DFT results

With DFT-r2SCAN, we obtain for γ′-Co4N (+2% uniaxial strain along [111], other dimensions held) a lowest Γ-point phonon frequency excluding acoustic modes (imaginary reported as negative) of 127.2 1/cm.